{"formula": "CH3CH2CH2CH2(a) → CH3CH2CH2CH(a) + H(a) on the Si-terminated (112) face of the tetragonal polymorph of WSi2", "xc": "rev-vdW-DF2", "remark": "this method missed its lab check; the barrier may be too low, as DFT didn't follow the whole path", "activation barrier from the adsorbed reactant [eV]": 1.57}
{"formula": "monoclinic gallium oxide", "case": "platinum incorporated on the gallium sublattice, octahedrally coordinated Ga site, q = +1, defect density 1e20 cm⁻³, without phonon-carrier scattering", "xc": "PBEsol (partly with r2SCAN force constants) + T-matrix and Boltzmann transport", "remark": "the same calculation in r2SCAN missed its lab check on dopants that give free carriers; the defect's scattering is probably a little low", "mean phonon-defect scattering rate from the force-constant change alone (1.5 THz) [ns⁻¹]": 0.78, "mean phonon-defect scattering rate from the force-constant change alone (2 THz) [ns⁻¹]": 3.3, "mean phonon-defect scattering rate from the force-constant change alone (3 THz) [ns⁻¹]": 14, "mean phonon-defect scattering rate from the force-constant change alone (4 THz) [ns⁻¹]": 34, "mean phonon-defect scattering rate from the force-constant change alone (6 THz) [ns⁻¹]": 55}
{"formula": "amorphous In-Ga-Zn oxide (In:Ga:Zn = 4:2:3)", "case": "O atom (bonded to 2 In and 1 Zn; to 2 In and 2 Zn without the defect; 2.73 Å from the defect) at an O vacancy holding two H (charge +2; as one H on metal and a hydroxyl; the missing O was bonded to 3 In; nearest metals In at 2.1 Å, In at 2.5 Å, Zn at 2.8 Å, In at 2.9 Å and Zn at 3.4 Å)", "xc": "DFT (r2SCAN)", "remark": "such values missed their lab check; a learned potential made the glass", "quadrupole coupling C_Q of ¹⁷O [MHz]": 4.08, "field-gradient asymmetry η": 0.72}
{"formula": "bare Ru(0001)", "case": "C atom (in C2H6N; bonded to 3 H and N; C-N 1.45 Å) of the adsorbed product of the step Ta(NMe2)5 → Ta(NMe2)4* + NMe2*, coverage 0.99 per nm²", "xc": "r2SCAN+rVV10", "remark": "the product may have lower forms", "shortest bond length C-H [Å]": 1.10, "longest bond length C-H [Å]": 1.11, "height above the adsorbate-free surface's top heavy atom [Å]": 2.5}
{"formula": "the gas-phase reaction AlI → Al + I", "xc": "PBE0-D3(BJ)", "remark": "not checked against measurements", "bond dissociation enthalpy at 298 K [kJ/mol]": 353.6, "reaction entropy at 298 K and 1 bar [J/(mol K)]": 97}
{"formula": "initially bare NiSi(010), in the setting Pnma, whose b is the shortest axis, after adsorbing 7.1 H per nm²", "case": "reaction H(g) → H(surface), 1.13 nm² cell", "xc": "r2SCAN+rVV10", "remark": "not checked against measurements; a rebuilt layer, which a real surface needn't reach; the starting surface has a lower form", "mean reaction energy (from zero up to this coverage) [eV]": -2.88}
{"formula": "isolated neutral Co–Zr atom pair", "case": "collision treated classically, repulsive wall only, lowest state found, as a function of relative translational energy", "xc": "scalar-relativistic LDA", "remark": "not checked against measurements", "momentum-transfer cross section (at 100 eV) [Å²]": 3.49, "momentum-transfer cross section (at 300 eV) [Å²]": 2.31, "momentum-transfer cross section (at 1000 eV) [Å²]": 1.35, "momentum-transfer cross section (at 3000 eV) [Å²]": 0.708}
{"formula": "the aqueous cleavage of the Si-O bond of Si(OSiH3)2F-OSiH3 (a cluster model of SiO2) by HF", "case": "3 further explicit waters, etchant at 1 mol/L, an alternative to the lowest path found, associative path", "xc": "ωB97M-V/C-PCM//B3LYP-D4", "remark": "this method missed its lab check", "Gibbs energy barrier at 25 °C (largest rise from the reactants or any minimum reached first) [kJ/mol]": 52.9}
{"formula": "monoclinic hafnium oxide", "case": "V_O, 4-fold coordinated O site, defect charge +2, 1e20 defects per cm³, at 300 K in the relaxation time approximation, scattering by free carriers not included", "xc": "HSE06 (partly with r2SCAN force constants) + T-matrix and Boltzmann transport", "remark": "the same calculation in r2SCAN missed its lab check on dopants that give free carriers; the defect's scattering is probably a little low; the host's anharmonic force constants fit less well than usual; a lower structure may have been missed; this charge state may not be the stable one", "phonon frequency (below which 50% of the heat is carried) [THz]": 2.1, "phonon mean free path (below which 50% of the heat is carried) [nm]": 35}
{"formula": "bond scission in Mo(NH2)(OH)* to give Mo(NH2)* and OH* on a β-Mo2N(001) slab terminated by Mo and N atoms", "xc": "rev-vdW-DF2", "remark": "this method puts whole depositions too far uphill; the program warned about an electronic state", "reaction energy (each species adsorbed separately) [eV]": 1.08}
{"formula": "monoclinic HfO2, space group P21/c, with Ce substituted on 9.38% of the cation sublattice", "case": "0 GPa, Hf29Ce3O64 quasirandom supercell, single configuration", "xc": "DFT (r2SCAN)", "remark": "not checked against measurements", "mean optical permittivity": 4.74}
{"formula": "Br-covered Ge(001)-2×1", "case": "reaction H2(g) + Br* → H* + HBr(g) (exchange with a surface group; the two bonds swap partners) at a surface Ge atom, 2.56 nm² cell", "xc": "transition-state theory on ωB97M-V//r2SCAN+rVV10 with a CCSD(T) cluster correction", "remark": "not checked against measurements", "log10 of the rate of crossing the barrier in s⁻¹ (from the gas at 1 Torr, per free site, 300 °C)": -13.2, "log10 of the rate of crossing the barrier in s⁻¹ (from the gas at 1 Torr, per free site, 400 °C)": -10.6, "log10 of the rate of crossing the barrier in s⁻¹ (from the gas at 1 Torr, per free site, 500 °C)": -8.7}
{"formula": "palladium silicide(20-21) slab", "sg": "P-62m, hexagonal", "case": "outer planes as cut: Pd/Si/Pd/Pd2Si at depths of 0.0/0.1/0.4/0.5 Å", "xc": "r2SCAN+rVV10//rev-vdW-DF2", "remark": "not checked against measurements", "work function [eV]": 4.9, "lab value": "Pd2Si (P-62m): work function 5.1 eV"}
{"formula": "substrate-free Hf0.5Zr0.5O2 film 6 cation layers thick, cut parallel to the (001) plane of the tetragonal P42/nmc crystal", "case": "hkl relative to a 3.6 Å × 3.6 Å × 5.2 Å cell, alternating Hf and Zr cation planes, each surface covered with 4 H2O per 26 Å² cell", "xc": "r2SCAN+rVV10", "remark": "not checked against measurements; the film left that phase as it relaxed, and what it became depends on the search", "spacing between cation layers 1 and 2 (counted from the surface, mean of both faces) [Å]": 2.643, "spacing between cation layers 2 and 3 (counted from the surface, mean of both faces) [Å]": 2.616, "spacing between cation layers 3 and 4 (counted from the surface, mean of both faces) [Å]": 2.626}
{"formula": "non-crystalline InGaZnO4", "case": "O atom (bonded to 2 Ga and 1 Zn; 3.45 Å from the defect) at interstitial H (charge -1; as H on metal; nearest metals Zn at 1.6 Å, Ga at 1.9 Å, Zn at 2.7 Å, Zn at 3.0 Å and Zn at 3.6 Å)", "xc": "DFT (r2SCAN)", "remark": "such values missed their lab check; a learned potential made the glass; usually not the lowest form at this charge", "quadrupole coupling C_Q of ¹⁷O [MHz]": 3.75, "field-gradient asymmetry η": 0.37}
{"formula": "gas-phase dissociative ionization e⁻ + AlH(tBu) → AlH + tBu⁺ + 2 e⁻", "xc": "B2GP-PLYP-D3(BJ)//ωB97X-D3(BJ)", "remark": "not checked against measurements", "thermochemical threshold energy at 0 K [eV]": 8.14}